Relaxed structures from a DFT study of a neutral Si atom on In's site in clean InN(0001)-2×2 with In adatoms

They can include metastable forms and reference structures, such as a clean host or a free molecule. Learned potentials proposed many of the starting structures, and made any amorphous part.

A slab (B3F9H9In62N60Si), relaxed in r2SCAN+rVV10 with the first 45 atoms held:
144
Lattice="12.2549 0 0 -6.1275 10.6131 0 0 0 30" pbc="T T F"
F 0.753 0.077 6
F 2.754 1.078 6
F 8.748 2.382 6
F 6.88 3.615 6
F 8.882 4.616 6
F 2.62 5.92 6
F 0.753 7.153 6
F 2.754 8.154 6
F -3.507 9.457 6
B 2.042 0 6.457
B 8.17 3.538 6.457
B 2.042 7.075 6.457
H 8.17 0 6.987
H -1.021 1.769 6.987
H 5.106 1.769 6.987
H 2.042 3.538 6.987
H -1.021 5.307 6.987
H 5.106 5.307 6.987
H -4.085 7.075 6.987
H -1.021 8.844 6.987
H 5.106 8.844 6.987
N 2.042 0 7.997
N 8.17 0 7.997
N -1.021 1.769 7.997
N 5.106 1.769 7.997
N 2.042 3.538 7.997
N 8.17 3.538 7.997
N -1.021 5.307 7.997
N 5.106 5.307 7.997
N -4.085 7.075 7.997
N 2.042 7.075 7.997
N -1.021 8.844 7.997
N 5.106 8.844 7.997
In 4.085 0 8.685
In 10.213 0 8.685
In 1.021 1.769 8.685
In 7.149 1.769 8.685
In -2.042 3.538 8.685
In 4.085 3.538 8.685
In 1.021 5.307 8.685
In 7.149 5.307 8.685
In -2.043 7.075 8.685
In 4.085 7.075 8.685
In -5.106 8.844 8.685
In 1.021 8.844 8.685
N 4.093 -0.001 10.848
N 10.211 0.002 10.835
N 1.017 1.777 10.842
N 7.146 1.761 10.848
N -2.035 3.536 10.846
N 4.084 3.539 10.837
N 1.02 5.298 10.846
N 7.144 5.314 10.842
N -2.043 7.078 10.835
N 4.093 7.073 10.846
N 7.147 8.837 10.846
N 1.016 8.852 10.842
In 2.041 0.004 11.53
In 8.168 3.541 11.53
In -1.021 5.306 11.545
In 2.041 7.078 11.529
In 5.107 8.844 11.545
In -1.017 1.769 11.555
In 5.107 1.768 11.552
In 2.04 3.534 11.557
In 5.11 5.307 11.556
In 8.168 7.072 11.555
In -1.017 8.845 11.556
In 2.04 10.61 11.557
N 2.038 0.009 13.699
N -1.014 1.768 13.713
N 5.105 1.771 13.712
N 2.04 3.531 13.716
N 8.166 3.546 13.699
N -1.022 5.309 13.699
N 5.114 5.306 13.716
N 2.038 7.083 13.696
N 8.168 7.069 13.713
N -1.013 8.843 13.716
N 5.105 8.846 13.699
N 2.04 10.606 13.716
In 1.021 1.766 14.435
In 7.153 1.772 14.39
In -2.044 3.54 14.387
In 4.084 3.54 14.399
In 1.02 5.311 14.387
In 7.151 5.306 14.434
In -2.042 7.073 14.395
In 4.082 7.079 14.387
In -5.107 8.847 14.386
In 1.024 8.84 14.435
In -2.047 10.611 14.39
In 4.087 10.612 14.396
N -2.042 3.541 16.543
N 1.018 5.307 16.543
N -2.041 7.072 16.548
N 4.086 7.079 16.543
N 7.144 8.846 16.542
N 4.086 10.611 16.549
N 1.016 1.768 16.626
N 7.152 1.77 16.556
N 4.083 3.541 16.562
N 7.151 5.31 16.625
N 1.023 8.839 16.626
N -2.046 10.61 16.555
In 5.106 1.768 17.227
In 8.191 0.021 17.253
In 11.191 1.771 17.262
In 8.193 3.517 17.255
In 2.048 3.568 17.253
In -1.021 5.306 17.267
In 5.076 5.318 17.253
In 2.064 7.039 17.263
In -4.065 7.113 17.258
In -1.052 8.836 17.254
In 5.106 8.844 17.267
In -4.079 10.582 17.256
N 8.196 0.021 19.447
N 5.107 1.769 19.355
N 11.184 1.77 19.446
N 8.198 3.518 19.45
N 2.046 3.572 19.447
N -1.019 5.306 19.369
N 5.075 5.323 19.449
N 2.067 7.033 19.448
N -4.06 7.12 19.44
N -1.054 8.83 19.449
N 5.106 8.845 19.369
N -4.082 10.577 19.45
In 1.003 1.767 19.82
In 7.158 5.324 19.817
In 1.028 8.827 19.82
In 7.193 1.769 20.189
In 4.063 3.576 20.186
In -2.065 10.574 20.189
In -2.025 3.548 20.3
In 1.006 5.314 20.3
In -2.046 7.055 20.301
In 4.085 7.096 20.3
In 7.132 8.831 20.303
In 4.099 10.604 20.297
Si 5.106 1.77 21.659
In -1.016 5.313 22.278
In 5.106 8.854 22.278

A slab (B3F9H9In62N60Si), relaxed in r2SCAN+rVV10 with the first 45 atoms held:
144
Lattice="12.2549 0 0 -6.1275 10.6131 0 0 0 30" pbc="T T F"
F 0.753 0.077 6
F 2.754 1.078 6
F 8.748 2.382 6
F 6.88 3.615 6
F 8.882 4.616 6
F 2.62 5.92 6
F 0.753 7.153 6
F 2.754 8.154 6
F -3.507 9.457 6
B 2.042 0 6.457
B 8.17 3.538 6.457
B 2.042 7.075 6.457
H 8.17 0 6.987
H -1.021 1.769 6.987
H 5.106 1.769 6.987
H 2.042 3.538 6.987
H -1.021 5.307 6.987
H 5.106 5.307 6.987
H -4.085 7.075 6.987
H -1.021 8.844 6.987
H 5.106 8.844 6.987
N 2.042 0 7.997
N 8.17 0 7.997
N -1.021 1.769 7.997
N 5.106 1.769 7.997
N 2.042 3.538 7.997
N 8.17 3.538 7.997
N -1.021 5.307 7.997
N 5.106 5.307 7.997
N -4.085 7.075 7.997
N 2.042 7.075 7.997
N -1.021 8.844 7.997
N 5.106 8.844 7.997
In 4.085 0 8.685
In 10.213 0 8.685
In 1.021 1.769 8.685
In 7.149 1.769 8.685
In -2.042 3.538 8.685
In 4.085 3.538 8.685
In 1.021 5.307 8.685
In 7.149 5.307 8.685
In -2.043 7.075 8.685
In 4.085 7.075 8.685
In -5.106 8.844 8.685
In 1.021 8.844 8.685
N 10.212 0.002 10.836
N 1.014 1.773 10.842
N 7.151 1.76 10.846
N -2.033 3.535 10.848
N 4.084 3.54 10.838
N 1.015 5.302 10.846
N 7.148 5.314 10.842
N -2.044 7.077 10.836
N 4.092 7.079 10.846
N 7.146 8.835 10.848
N 1.015 8.854 10.842
N -2.036 10.607 10.846
In 2.04 0.001 11.532
In 5.11 1.762 11.537
In 2.032 3.534 11.546
In 8.17 3.54 11.532
In 5.114 5.314 11.546
In 2.039 7.081 11.529
In -1.019 1.768 11.56
In -1.024 5.307 11.552
In 8.169 7.072 11.56
In -1.017 8.842 11.56
In 5.107 8.847 11.552
In 2.042 10.608 11.56
N 2.038 0.005 13.702
N -1.012 1.765 13.721
N 5.111 1.761 13.691
N 2.026 3.532 13.704
N 8.168 3.545 13.702
N -1.027 5.311 13.708
N 5.12 5.318 13.704
N 2.035 7.089 13.698
N 8.169 7.066 13.721
N -1.013 8.839 13.719
N 5.106 8.852 13.709
N 2.044 10.604 13.72
In 4.085 3.539 14.333
In 10.213 0.001 14.415
In 1.024 1.763 14.436
In 7.153 1.769 14.386
In -2.042 3.537 14.397
In 1.019 5.316 14.383
In 7.152 5.302 14.436
In -2.044 7.076 14.414
In 4.078 7.083 14.384
In -5.106 8.843 14.397
In 1.021 8.845 14.448
In -2.044 10.61 14.386
N 4.089 0.002 16.546
N 7.144 1.766 16.547
N 4.084 3.539 16.474
N 1.021 5.314 16.544
N 4.079 7.079 16.545
N 10.213 0.004 16.573
N 1.035 1.77 16.637
N -2.038 3.532 16.553
N 7.139 5.295 16.636
N -2.048 7.076 16.572
N 1.018 8.849 16.638
N 7.15 8.837 16.554
In 5.099 1.781 17.199
In 2.075 3.578 17.192
In 5.055 5.298 17.195
In 8.184 0.036 17.283
In 11.214 1.77 17.282
In 8.194 3.497 17.269
In -1.02 5.304 17.269
In -4.077 7.093 17.28
In 2.056 7.053 17.276
In -1.06 8.85 17.284
In 5.108 8.841 17.271
In -4.061 10.571 17.269
N 4.903 2.124 19.292
N 8.195 3.491 19.447
N 2.342 3.595 19.427
N 4.906 5.077 19.432
N -0.96 5.286 19.368
N 5.093 8.782 19.37
N -4.057 10.566 19.447
N 8.155 0.079 19.473
N -0.974 1.772 19.473
N 8.143 7.036 19.469
N 2.056 7.053 19.455
N -1.081 8.894 19.475
In 1.123 1.806 19.808
Si 4.08 3.544 19.786
In 7.063 5.238 19.811
In 1.013 8.857 19.832
In -2.02 3.534 20.275
In 1.085 5.3 20.328
In 4.058 7.021 20.331
In -2.033 7.05 20.273
In 7.141 8.821 20.28
In 4.097 10.592 20.275
In 4.055 0.037 20.38
In 7.129 1.815 20.382
In 4.85 2.211 22.006
In -1.001 5.277 22.249
In 5.129 8.822 22.25

A slab (B3F9H9In62N60Si), relaxed in r2SCAN+rVV10 with the first 45 atoms held:
144
Lattice="12.2549 0 0 -6.1275 10.6131 0 0 0 30" pbc="T T F"
F 0.753 0.077 6
F 2.754 1.078 6
F 8.748 2.382 6
F 6.88 3.615 6
F 8.882 4.616 6
F 2.62 5.92 6
F 0.753 7.153 6
F 2.754 8.154 6
F -3.507 9.457 6
B 2.042 0 6.457
B 8.17 3.538 6.457
B 2.042 7.075 6.457
H 8.17 0 6.987
H -1.021 1.769 6.987
H 5.106 1.769 6.987
H 2.042 3.538 6.987
H -1.021 5.307 6.987
H 5.106 5.307 6.987
H -4.085 7.075 6.987
H -1.021 8.844 6.987
H 5.106 8.844 6.987
N 2.042 0 7.997
N 8.17 0 7.997
N -1.021 1.769 7.997
N 5.106 1.769 7.997
N 2.042 3.538 7.997
N 8.17 3.538 7.997
N -1.021 5.307 7.997
N 5.106 5.307 7.997
N -4.085 7.075 7.997
N 2.042 7.075 7.997
N -1.021 8.844 7.997
N 5.106 8.844 7.997
In 4.085 0 8.685
In 10.213 0 8.685
In 1.021 1.769 8.685
In 7.149 1.769 8.685
In -2.042 3.538 8.685
In 4.085 3.538 8.685
In 1.021 5.307 8.685
In 7.149 5.307 8.685
In -2.043 7.075 8.685
In 4.085 7.075 8.685
In -5.106 8.844 8.685
In 1.021 8.844 8.685
N 1.016 1.777 10.845
N 7.148 1.761 10.848
N -2.038 3.541 10.845
N 4.089 3.54 10.834
N 1.017 5.303 10.845
N 7.144 5.314 10.843
N -2.044 7.078 10.838
N 4.092 7.073 10.848
N 7.144 8.831 10.845
N 1.016 8.852 10.843
N -2.029 10.611 10.845
N 4.081 10.61 10.834
In 11.229 1.769 11.543
In 2.044 3.542 11.543
In 8.167 3.542 11.534
In 2.041 7.08 11.534
In -4.083 10.609 11.517
In 5.108 1.768 11.551
In -1.022 5.307 11.551
In 5.112 5.308 11.561
In 8.167 7.07 11.561
In -1.016 8.844 11.561
In 5.106 8.842 11.551
In 2.038 10.609 11.561
N 5.106 1.771 13.708
N 11.226 1.768 13.699
N 2.048 3.544 13.699
N 8.165 3.548 13.704
N -1.023 5.309 13.708
N 5.116 5.305 13.721
N 2.037 7.085 13.704
N 8.166 7.067 13.721
N -1.011 8.844 13.721
N 5.105 8.845 13.708
N -4.081 10.607 13.681
N 2.039 10.604 13.721
In 4.083 0.001 14.393
In 1.023 1.766 14.354
In 7.152 1.772 14.396
In 4.087 3.538 14.401
In 10.209 3.54 14.392
In 1.022 5.311 14.392
In 7.15 5.304 14.448
In -2.043 7.077 14.405
In 4.081 7.075 14.397
In -5.106 8.846 14.393
In 1.023 8.842 14.448
In 4.085 10.611 14.401
N 1.021 1.768 16.515
N 4.075 0.005 16.557
N 10.221 0.004 16.563
N 7.151 1.77 16.553
N -2.035 3.533 16.556
N 4.077 3.533 16.563
N 1.021 5.298 16.557
N 7.149 5.306 16.64
N -2.044 7.078 16.559
N 4.082 7.073 16.552
N 1.021 8.843 16.64
N -5.107 8.854 16.557
In 2.041 0.002 17.211
In -1.018 1.77 17.209
In 2.04 3.535 17.208
In 8.192 0.031 17.272
In 5.112 1.768 17.272
In 8.194 3.506 17.276
In -1.024 5.311 17.272
In 5.067 5.303 17.275
In 2.058 7.039 17.277
In -4.071 7.111 17.272
In 5.104 8.838 17.274
In -1.06 8.851 17.275
N 1.876 0.286 19.421
N -0.691 1.768 19.42
N 5.109 1.767 19.371
N 1.876 3.25 19.417
N -1.023 5.308 19.371
N 5.106 8.842 19.373
N 8.239 0.037 19.458
Si 1.021 1.768 19.5
N 8.242 3.499 19.464
N 5.038 5.264 19.463
N 2.039 6.994 19.465
N -4.088 7.154 19.458
N -1.09 8.888 19.463
In 7.148 5.305 19.818
In 1.02 8.843 19.818
In -2.045 7.077 20.247
In 10.296 0.035 20.31
In 4.009 0.058 20.31
In 7.152 1.766 20.251
In -1.954 3.501 20.308
In 4.009 3.479 20.31
In 1.008 5.211 20.314
In 4.083 7.072 20.253
In -5.117 8.934 20.313
In 5.146 1.776 22.272
In -1.04 5.344 22.272
In 5.091 8.82 22.271

A slab (B3F9H9In62N60Si), relaxed in r2SCAN+rVV10 with the first 45 atoms held:
144
Lattice="12.2549 0 0 -6.1275 10.6131 0 0 0 30" pbc="T T F"
F 0.753 0.077 6
F 2.754 1.078 6
F 8.748 2.382 6
F 6.88 3.615 6
F 8.882 4.616 6
F 2.62 5.92 6
F 0.753 7.153 6
F 2.754 8.154 6
F -3.507 9.457 6
B 2.042 0 6.457
B 8.17 3.538 6.457
B 2.042 7.075 6.457
H 8.17 0 6.987
H -1.021 1.769 6.987
H 5.106 1.769 6.987
H 2.042 3.538 6.987
H -1.021 5.307 6.987
H 5.106 5.307 6.987
H -4.085 7.075 6.987
H -1.021 8.844 6.987
H 5.106 8.844 6.987
N 2.042 0 7.997
N 8.17 0 7.997
N -1.021 1.769 7.997
N 5.106 1.769 7.997
N 2.042 3.538 7.997
N 8.17 3.538 7.997
N -1.021 5.307 7.997
N 5.106 5.307 7.997
N -4.085 7.075 7.997
N 2.042 7.075 7.997
N -1.021 8.844 7.997
N 5.106 8.844 7.997
In 4.085 0 8.685
In 10.213 0 8.685
In 1.021 1.769 8.685
In 7.149 1.769 8.685
In -2.042 3.538 8.685
In 4.085 3.538 8.685
In 1.021 5.307 8.685
In 7.149 5.307 8.685
In -2.043 7.075 8.685
In 4.085 7.075 8.685
In -5.106 8.844 8.685
In 1.021 8.844 8.685
N 10.205 -0.001 10.838
N 1.022 1.776 10.848
N 7.151 1.76 10.839
N -2.04 3.538 10.849
N 4.082 3.543 10.829
N 1.021 5.292 10.849
N 7.141 5.309 10.848
N -2.039 7.081 10.838
N 4.098 7.069 10.849
N 7.148 8.842 10.849
N 1.014 8.856 10.848
N -2.036 10.607 10.839
In 2.049 0.003 11.54
In -1.018 1.769 11.546
In 5.107 1.768 11.512
In 8.163 3.533 11.54
In -1.021 5.306 11.547
In 2.041 7.077 11.519
In 8.168 7.072 11.546
In 5.107 8.843 11.547
In 8.162 0.003 11.566
In 2.049 3.533 11.566
In 5.107 5.299 11.566
In -1.021 8.852 11.566
N 5.106 1.771 13.644
N 2.067 0.012 13.717
N 8.149 0.016 13.735
N -1.016 1.768 13.701
N 2.069 3.526 13.734
N 8.148 3.523 13.717
N -1.022 5.308 13.705
N 5.104 5.279 13.734
N 2.04 7.081 13.683
N 8.169 7.071 13.701
N 5.106 8.846 13.705
N -1.024 8.87 13.734
In 4.11 0.048 14.416
In 10.206 0.004 14.39
In 1.015 1.766 14.417
In 7.096 1.772 14.416
In 4.113 3.491 14.424
In 10.203 3.534 14.381
In 1.029 5.306 14.381
In 7.155 5.311 14.417
In -2.042 7.083 14.39
In 4.082 7.068 14.381
In 1.027 8.835 14.418
In -5.098 8.851 14.381
N 10.158 0.011 16.54
N 10.158 3.526 16.533
N 1.058 5.266 16.533
N 4.101 7.023 16.533
N -2.025 7.127 16.54
N -5.07 8.886 16.534
N 4.252 0.289 16.615
N 1.008 1.766 16.592
N 6.815 1.769 16.616
N 4.251 3.249 16.62
N 7.155 5.316 16.593
N 1.028 8.831 16.593
In 2.112 0.022 17.232
In 8.114 0.047 17.229
Si 5.106 1.769 17.246
In 2.109 3.514 17.227
In 8.116 3.489 17.232
In 5.092 5.237 17.229
In -1.021 5.305 17.236
In 5.107 8.843 17.236
In -1.036 8.916 17.231
In 11.184 1.77 17.255
In 2.068 7.031 17.257
In -4.061 7.118 17.252
N 5.107 1.768 18.975
N -1.02 5.306 19.329
N 5.108 8.843 19.329
N 8.186 0.025 19.391
N 11.191 1.768 19.43
N 8.187 3.509 19.396
N 2.057 3.564 19.389
N 5.074 5.306 19.394
N 2.065 7.036 19.431
N -4.064 7.111 19.426
N -1.053 8.844 19.395
N -4.068 10.584 19.395
In 1.012 1.766 19.806
In 7.153 5.312 19.806
In 1.025 8.834 19.807
In 4.1 0.025 20.131
In 7.124 1.765 20.132
In 4.096 3.511 20.122
In -2.045 3.547 20.254
In 1.016 5.294 20.256
In -2.033 7.073 20.251
In 4.097 7.076 20.254
In 7.144 8.85 20.255
In 4.079 10.601 20.251
In 5.107 1.778 22.036
In -1.019 5.312 22.213
In 5.109 8.85 22.213

A slab (B3F9H9In62N60Si), relaxed in r2SCAN+rVV10 with the first 45 atoms held:
144
Lattice="12.2549 0 0 -6.1275 10.6131 0 0 0 30" pbc="T T F"
F 0.753 0.077 6
F 2.754 1.078 6
F 8.748 2.382 6
F 6.88 3.615 6
F 8.882 4.616 6
F 2.62 5.92 6
F 0.753 7.153 6
F 2.754 8.154 6
F -3.507 9.457 6
B 2.042 0 6.457
B 8.17 3.538 6.457
B 2.042 7.075 6.457
H 8.17 0 6.987
H -1.021 1.769 6.987
H 5.106 1.769 6.987
H 2.042 3.538 6.987
H -1.021 5.307 6.987
H 5.106 5.307 6.987
H -4.085 7.075 6.987
H -1.021 8.844 6.987
H 5.106 8.844 6.987
N 2.042 0 7.997
N 8.17 0 7.997
N -1.021 1.769 7.997
N 5.106 1.769 7.997
N 2.042 3.538 7.997
N 8.17 3.538 7.997
N -1.021 5.307 7.997
N 5.106 5.307 7.997
N -4.085 7.075 7.997
N 2.042 7.075 7.997
N -1.021 8.844 7.997
N 5.106 8.844 7.997
In 4.085 0 8.685
In 10.213 0 8.685
In 1.021 1.769 8.685
In 7.149 1.769 8.685
In -2.042 3.538 8.685
In 4.085 3.538 8.685
In 1.021 5.307 8.685
In 7.149 5.307 8.685
In -2.043 7.075 8.685
In 4.085 7.075 8.685
In -5.106 8.844 8.685
In 1.021 8.844 8.685
N 10.211 0.005 10.837
N 1.013 1.772 10.835
N 7.142 1.759 10.849
N 4.09 3.54 10.829
N 1.016 5.304 10.839
N 7.139 5.316 10.844
N -2.043 7.073 10.838
N 1.02 8.849 10.844
N 7.149 8.837 10.848
N 4.092 0.001 10.852
N -2.032 3.537 10.852
N 4.091 7.07 10.853
In 2.038 0.006 11.534
In 2.04 3.535 11.513
In 8.165 3.542 11.525
In 2.038 7.074 11.54
In 5.107 8.845 11.544
In -1.014 1.769 11.561
In 5.103 1.774 11.557
In -1.015 5.306 11.557
In 5.107 5.302 11.566
In 8.167 7.072 11.559
In -1.016 8.843 11.551
In 2.04 10.609 11.559
N 2.04 3.532 13.648
N 2.03 0.027 13.708
N -0.994 1.77 13.726
N 5.09 1.791 13.721
N 8.161 3.548 13.69
N -0.997 5.305 13.721
N 5.099 5.287 13.733
N 2.029 7.062 13.716
N 8.167 7.069 13.72
N -1.01 8.841 13.707
N 5.107 8.85 13.697
N 2.04 10.606 13.72
In 10.218 0.005 14.4
In 1.046 1.807 14.43
In 7.143 1.776 14.386
In 4.036 3.539 14.41
In 10.203 3.538 14.373
In 1.048 5.268 14.402
In 7.143 5.303 14.438
In -2.037 7.071 14.395
In 4.085 7.082 14.379
In 1.025 8.835 14.438
In -5.105 8.855 14.391
In -2.044 10.608 14.373
N 7.095 1.782 16.541
N 10.201 3.537 16.52
N -2.006 7.036 16.547
N 4.088 7.084 16.524
N -5.087 8.895 16.546
N -2.041 10.605 16.519
N 10.244 0.042 16.553
N 1.184 2.052 16.646
N 3.751 3.542 16.597
N 1.191 5.021 16.593
N 7.095 5.301 16.624
N 1.042 8.795 16.624
In 2.075 0.042 17.249
In -1.003 1.82 17.247
In 5.032 1.789 17.234
Si 2.049 3.552 17.178
In -0.967 5.252 17.235
In 4.998 5.287 17.249
In 8.185 0.039 17.251
In 8.176 3.51 17.256
In 2.077 6.971 17.251
In -4.062 7.11 17.252
In -1.049 8.838 17.254
In 5.111 8.853 17.262
N 2.064 3.58 18.948
N 5.096 1.77 19.318
N -1.017 5.299 19.319
N 2.058 0.005 19.414
N 8.182 0.05 19.436
N -1.027 1.786 19.413
N 8.184 3.517 19.432
N 5.048 5.307 19.412
N 2.069 7.025 19.414
N -4.05 7.113 19.436
N -1.048 8.848 19.431
N 5.109 8.85 19.351
In 1.06 1.84 19.76
In 7.128 5.319 19.79
In 1.04 8.834 19.79
In 3.992 3.535 20.135
In 1.062 5.225 20.14
In 7.11 1.791 20.238
In -2.005 7.054 20.235
In 10.228 0.015 20.26
In 10.209 3.53 20.268
In 4.089 7.084 20.291
In -5.102 8.866 20.262
In -2.049 10.608 20.268
In 5.004 1.842 22.177
In -0.914 5.256 22.179
In 5.121 8.875 22.227

A slab (B3F9H9In62N60Si), relaxed in r2SCAN+rVV10 with the first 45 atoms held:
144
Lattice="12.2549 0 0 -6.1275 10.6131 0 0 0 30" pbc="T T F"
F 0.753 0.077 6
F 2.754 1.078 6
F 8.748 2.382 6
F 6.88 3.615 6
F 8.882 4.616 6
F 2.62 5.92 6
F 0.753 7.153 6
F 2.754 8.154 6
F -3.507 9.457 6
B 2.042 0 6.457
B 8.17 3.538 6.457
B 2.042 7.075 6.457
H 8.17 0 6.987
H -1.021 1.769 6.987
H 5.106 1.769 6.987
H 2.042 3.538 6.987
H -1.021 5.307 6.987
H 5.106 5.307 6.987
H -4.085 7.075 6.987
H -1.021 8.844 6.987
H 5.106 8.844 6.987
N 2.042 0 7.997
N 8.17 0 7.997
N -1.021 1.769 7.997
N 5.106 1.769 7.997
N 2.042 3.538 7.997
N 8.17 3.538 7.997
N -1.021 5.307 7.997
N 5.106 5.307 7.997
N -4.085 7.075 7.997
N 2.042 7.075 7.997
N -1.021 8.844 7.997
N 5.106 8.844 7.997
In 4.085 0 8.685
In 10.213 0 8.685
In 1.021 1.769 8.685
In 7.149 1.769 8.685
In -2.042 3.538 8.685
In 4.085 3.538 8.685
In 1.021 5.307 8.685
In 7.149 5.307 8.685
In -2.043 7.075 8.685
In 4.085 7.075 8.685
In -5.106 8.844 8.685
In 1.021 8.844 8.685
N 10.211 0.002 10.836
N -2.033 3.536 10.839
N 4.084 3.538 10.806
N -2.044 7.077 10.836
N 7.146 8.834 10.839
N 1.015 8.854 10.835
N 4.103 0.026 10.859
N 1.036 1.798 10.854
N 7.117 1.766 10.859
N 1.038 5.276 10.858
N 7.115 5.308 10.854
N 4.103 7.046 10.859
In 2.039 0 11.513
In 8.16 0.004 11.548
In -1.007 1.771 11.547
In 8.171 3.54 11.513
In -1.011 5.304 11.54
In 2.039 7.082 11.511
In 8.16 7.064 11.548
In 5.104 8.834 11.539
In -1.021 8.855 11.548
In 5.083 1.809 11.58
In 2.088 3.534 11.586
In 5.086 5.265 11.586
N 2.035 0 13.668
N 8.132 0.037 13.701
N -0.957 1.778 13.7
N 8.175 3.546 13.668
N -0.967 5.299 13.689
N 8.132 7.025 13.701
N 2.033 7.094 13.666
N 5.087 8.795 13.689
N -1.033 8.896 13.701
N 4.939 2.06 13.782
N 2.377 3.533 13.79
N 4.944 5.015 13.79
In 10.213 0 14.373
In 4.062 0.067 14.375
In 1.09 1.78 14.42
In 7.103 1.823 14.375
In -2.031 3.538 14.373
Si 4.086 3.536 14.378
In 1.09 5.296 14.37
In 7.105 5.253 14.419
In 4.061 7.011 14.37
In -2.042 7.075 14.373
In 7.144 8.835 14.374
In 1.016 8.854 14.42
N 4.087 3.534 16.162
N 4.08 0.011 16.507
N 7.142 1.779 16.507
N -2.037 3.535 16.513
N 1.036 5.304 16.5
N -2.041 7.074 16.512
N 4.08 7.062 16.5
N 7.148 8.838 16.513
N 4.085 10.611 16.512
N 1.035 1.768 16.578
N 7.141 5.293 16.578
N 1.019 8.846 16.587
In 8.183 0.034 17.231
In 5.091 1.796 17.172
In 11.208 1.766 17.235
In 8.199 3.507 17.243
In 2.097 3.563 17.158
In -1.01 5.304 17.229
In 5.056 5.272 17.159
In -4.07 7.096 17.233
In 2.057 7.051 17.243
In 5.103 8.834 17.23
In -1.058 8.851 17.234
In -4.072 10.572 17.244
N 5.09 1.797 19.262
N 2.09 3.578 19.323
N -1.019 5.307 19.319
N 5.045 5.285 19.326
N 5.106 8.843 19.319
N 8.186 0.04 19.404
N 11.203 1.77 19.411
N 8.19 3.513 19.411
N -4.07 7.102 19.408
N 2.057 7.05 19.409
N -1.064 8.851 19.408
N -4.073 10.583 19.412
In 1.034 1.789 19.769
In 7.123 5.306 19.77
In 1.017 8.851 19.801
In 4.086 0.025 20.22
In 7.129 1.778 20.219
In 4.079 3.543 20.239
In 1.03 5.292 20.221
In -2.039 7.067 20.244
In 4.093 7.063 20.22
In 4.088 10.604 20.243
In -2.039 3.543 20.256
In 7.144 8.841 20.26
In 5.104 1.786 22.175
In -0.989 5.306 22.196
In 5.097 8.823 22.196

A slab (B3F9H9In62N60Si), relaxed in r2SCAN+rVV10 with the first 45 atoms held:
144
Lattice="12.2549 0 0 -6.1275 10.6131 0 0 0 30" pbc="T T F"
F 0.753 0.077 6
F 2.754 1.078 6
F 8.748 2.382 6
F 6.88 3.615 6
F 8.882 4.616 6
F 2.62 5.92 6
F 0.753 7.153 6
F 2.754 8.154 6
F -3.507 9.457 6
B 2.042 0 6.457
B 8.17 3.538 6.457
B 2.042 7.075 6.457
H 8.17 0 6.987
H -1.021 1.769 6.987
H 5.106 1.769 6.987
H 2.042 3.538 6.987
H -1.021 5.307 6.987
H 5.106 5.307 6.987
H -4.085 7.075 6.987
H -1.021 8.844 6.987
H 5.106 8.844 6.987
N 2.042 0 7.997
N 8.17 0 7.997
N -1.021 1.769 7.997
N 5.106 1.769 7.997
N 2.042 3.538 7.997
N 8.17 3.538 7.997
N -1.021 5.307 7.997
N 5.106 5.307 7.997
N -4.085 7.075 7.997
N 2.042 7.075 7.997
N -1.021 8.844 7.997
N 5.106 8.844 7.997
In 4.085 0 8.685
In 10.213 0 8.685
In 1.021 1.769 8.685
In 7.149 1.769 8.685
In -2.042 3.538 8.685
In 4.085 3.538 8.685
In 1.021 5.307 8.685
In 7.149 5.307 8.685
In -2.043 7.075 8.685
In 4.085 7.075 8.685
In -5.106 8.844 8.685
In 1.021 8.844 8.685
N 10.228 0.022 10.847
N 1.016 1.777 10.813
N 7.148 1.76 10.84
N 4.058 3.535 10.847
N 7.144 5.314 10.843
N -2.045 7.078 10.829
N 4.092 7.072 10.84
N 1.016 8.852 10.843
N 4.066 0.003 10.859
N -2.018 3.515 10.858
N 1.029 5.273 10.858
N -5.099 8.861 10.859
In 5.11 1.768 11.533
In 8.177 3.539 11.524
In -1.023 5.309 11.533
In 5.104 5.3 11.55
In 2.038 7.07 11.524
In 5.105 8.841 11.533
In -1.024 8.851 11.55
In 2.049 10.611 11.55
In 2.018 0.041 11.556
In -0.974 1.769 11.582
In 2.018 3.497 11.582
In 8.164 7.08 11.55
N 8.222 0.003 13.703
N 5.114 1.772 13.677
N 8.22 3.538 13.686
N -1.026 5.317 13.676
N 5.079 5.263 13.703
N 2.019 7.033 13.686
N -4.107 7.121 13.703
N 5.101 8.84 13.677
N -1.048 8.887 13.703
N 1.874 0.293 13.774
N -0.686 1.77 13.786
N 1.875 3.248 13.786
In 10.281 0.018 14.384
In 4.034 0.052 14.376
Si 1.022 1.768 14.38
In 7.163 1.773 14.376
In -1.978 3.524 14.376
In 4.036 3.488 14.384
In 1.003 5.244 14.376
In 7.15 5.305 14.415
In -2.049 7.088 14.384
In 4.075 7.066 14.376
In 1.023 8.843 14.415
In -5.125 8.915 14.377
N 1.022 1.768 16.173
N 4.073 0.009 16.509
N 10.226 0.006 16.515
N 7.154 1.77 16.516
N -2.03 3.533 16.508
N 4.073 3.529 16.515
N 1.019 5.293 16.509
N -2.045 7.08 16.522
N 4.081 7.071 16.516
N -5.109 8.859 16.509
N 7.148 5.305 16.587
N 1.021 8.843 16.586
In 2.031 0.019 17.164
In 8.195 0.03 17.235
In -0.998 1.77 17.162
In 5.114 1.769 17.238
In 2.03 3.519 17.161
In 8.196 3.507 17.239
In -1.025 5.312 17.238
In 5.066 5.3 17.238
In 2.056 7.037 17.24
In -4.074 7.113 17.236
In 5.103 8.838 17.239
In -1.061 8.854 17.237
N 5.112 1.77 19.325
N 11.23 1.77 19.333
N 2.043 3.54 19.33
N -1.024 5.312 19.325
N 5.104 8.839 19.326
N -4.083 10.61 19.334
N 8.189 0.034 19.41
N 8.19 3.503 19.415
N 5.066 5.308 19.414
N 2.062 7.04 19.416
N -4.067 7.11 19.41
N -1.061 8.845 19.414
In 7.148 5.306 19.798
In 1.021 8.844 19.798
In 1.021 1.768 19.873
In 4.065 0.008 20.222
In 10.226 0.014 20.222
In -2.026 3.524 20.222
In 4.062 3.531 20.222
In 1.026 5.283 20.226
In -2.04 7.066 20.25
In -5.101 8.864 20.225
In 7.138 1.767 20.254
In 4.091 7.086 20.253
In 5.067 1.776 22.194
In -1.001 5.278 22.194
In 5.13 8.888 22.195
